We ran HSE06 on VGe₂ in P6₂22 and found that its formation energy is -0.18 eV per atom.
We ran r2SCAN on a neutral Geᵢ center in Ge₅Si₂C in Cmm2 (32-atom supercell, referenced to the pure elements) and found that its formation energy is 2.46 eV.
When a (11-20)-oriented GaAuHf₄N₂ surface in P-6m2 (4.8 Å thick) is calculated with r2SCAN, the mean distance to the nearest neighbour is 2.294 Å, the distance between the film's outermost nuclei is 3.704 Å and the shortest distance between two atoms is 2.062 Å.
When a Hf_Zr center (12-fold site) in ordered Zr₀.₇₅Ti₀.₂₅Rh in P4/mmm (1 of 12 replaced) is calculated with r2SCAN+SOC (remark: doubtful: it includes the strain energy of another functional's geometry), the substitution energy is -0.17 eV.
We ran PBEsol on an I_Se center (next to 2 Mg) in MgCa₂BaSe₄ in Cmcm (x_I = 12.5%) and found that its theoretical widest gap near the Fermi level is 1.767 eV and its theoretical gap between filled and empty levels is 0.000 eV.
We ran r2SCAN+D3(BJ)-ATM+SOC on a (110)-oriented CuZr₂Hf surface in P4/mmm (8.9 Å thick) and found that its density of states within about 0.2 eV of the Fermi level is 1.188 states/eV per atom.
When AmO₂ in Fm-3m is calculated with LDA, the largest spin moment on one atom is 4.957 μB.
We ran HSE06 on a (100)-oriented Ga₂In₂Ca surface in I4/mmm (9.1 Å thick) and found that its theoretical band gap is 0.00 eV.
When La₃GeS₂ in Immm is calculated with MACE-MPA-0 (machine-learned potential) (remark: without LO-TO splitting), the highest zone-center phonon is 214 cm⁻¹.
When a Fe_Ti center in Ti₂Zr₂Hf₃N₇ in C2/m (x_Fe = 25%) is calculated with PBEsol, the lattice constant a is 9.951 Å, the lattice constant b is 4.457 Å, the lattice constant c is 7.025 Å, the mean distance from the doped site to its 6 nearest neighbours is 2.259 Å and the change in volume per atom is 0.170 %.
We ran HSE06 on Tl₅Nb₂S₄Br₉ in Immm and found that its theoretical widest gap near the Fermi level is 2.681 eV and its theoretical gap between filled and empty levels is 2.681 eV.
When a (110)-oriented Zn₅Hf₄Sc surface in P4/mmm (9.2 Å thick) is calculated with HISS, the theoretical band gap is 0.00 eV.